First-principles data

Si dangling bond (backed by two Ge and one O) with added CH3 near the interface of HfO2/SiO2 on Si0.75Ge0.25(001) strained to Si, 0.4 Å into the Si0.75Ge0.25 from interface 4, the lower (001) face of Si0.75Ge0.25 against SiO2 by DFT (r2SCAN) (remark: one site in one model; the site was built around H, so may be tight; a lower structure may be missing; not checked against measurements) => energy released on binding a free CH$_{3}$ radical (positive if bound), charge 0 throughout 3.44 eV, binding energy (positive if bound) relative to a free CH3 radical (Fermi level at the VBM of Si0.75Ge0.25) 3.44 eV, binding energy (positive if bound) relative to a free CH3 radical (Fermi level at mid-gap of Si0.75Ge0.25) 3.44 eV, binding energy (positive if bound) relative to a free CH3 radical (Fermi level at the CBM of Si0.75Ge0.25) 3.35 eV